Simulation summary

Within r2SCAN ΔSCF, a Ga atom (neighbours O at 1.88, 1.90 and 1.90 Å; H at 1.53 Å; nearest metal Ga at 3.20 Å; 1.53 Å from the defect) at an O vacancy holding one H (charge -1; as H on metal; the missing O was bonded to 1 In, 1 Ga and 1 Zn; nearest metals In at 1.9 Å, Ga at 2.1 Å, Zn at 2.1 Å, Ga at 2.8 Å and Ga at 3.2 Å) in InGaZnO₄ with an amorphous structure (remark: not checked against measurements; a learned potential made the glass; it may ionize in a larger cell; metals trap two of the electrons, and in HSE06 such forms are almost never as stable as charge +1; without the cell's charged background, about 0.2 eV higher per unit of positive charge) is found to have a core-level Ga 2p binding-energy shift (relative to its element's mean in the defect-free film) of 0.01 eV.